| crystal | symmetry | case | method | remark | E_surf [J/m^2] |
|---|---|---|---|---|---|
| YIrBi | P-62m | (10-10) surface, 19.7 Å film | DFT-r2SCAN | - | 1.03 |
| Co3 Si1 Ti2(101̄0) | P6₃/mmc | film thickness 12.4 Å | HISS | doubtful: it includes the strain energy of another functional's geometry | 2.91 |
| Hf2VZn | P4/mmm | (110) surface, 6.9 Å film | DFT-PBEsol | doubtful | 2.02 |
| Cu1 Ti1 Zr1(100) | P4/nmm | film thickness 7.6 Å | TM | doubtful: it includes the strain energy of another functional's geometry | 2.39 |
| Fe1 Pd3(100) | I4/mmm | film thickness 7.7 Å | BLYP | doubtful: it includes the strain energy of another functional's geometry | 1.15 |
| Ga3Al2P5 | Imm2 | (100) surface, 7.7 Å film | DFT-r2SCAN | - | 0.96 |
| Ba2PbF6 | Immm | (001) surface, 6.4 Å film | PBEsol+D3(BJ) | doubtful: it includes the strain energy of another functional's geometry | 0.65 |
| Ge3Si2C | P3m1 | (11-20) surface, 9.3 Å film | DFT-HSE06 | doubtful: it includes the strain energy of another functional's geometry | 0.96 |